Simulation summary

| Compound | Symmetry | System | Theory | Result |
|---|---|---|---|---|
| Bi3SnSb6 | #166 | - | r²SCAN+rVV10 | G 19 GPa; Young's modulus E 48 GPa |
| TiMgRb3Br9 | #182 | - | r²SCAN, of the electrons alone, at long wavelengths | refractive index (RI) 1.853; optical birefringence 0.020 |
| PtRh5La2B4 | #47 | - | r2SCAN | bulk modulus B 212 GPa |
| Sc3O2S2 | #166 | spin-orbit: if heavy | isotropic Eliashberg theory in r²SCAN | Tc from the isotropic Eliashberg equations using r2SCAN with any SOC correction applied 20.8 K |